DFT results

Task: estimate the r2SCAN+rVV10 result for an unsupported 6-cation-layer (001) slab cleaved from ferroelectric o-HfO2 (Pca21) (polar axis c, 1×2 cell, with 2 × (OH⁻ added on the positive face and H⁺ added on the negative face), doped with 2 Sc for Hf and 1 O vacancy per 52 Å² cell, dopants in the outermost cation layer at the polarization's positive face) (remark: not checked against measurements).
Answer: solution energy (taking up bixbyite Sc2O3 and giving off monoclinic HfO2) 0.042 eV per Sc